DFT-PBE predicts that WMoN2 [No. 25] ((001) in-plane biaxial strain of +3%) has a min. optical phonon freq. at Γ (imag. as negative) of -120.9 cm-1. DFT (LDA) gives MgInGe [F-43m] a min. optical phonon freq. at Γ (imag. as negative) of 129.7 cm-1.